[SevenNet-0 (machine-learned potential)] Cu2Co3Ni3 (space group P4mm): B0 = 163 GPa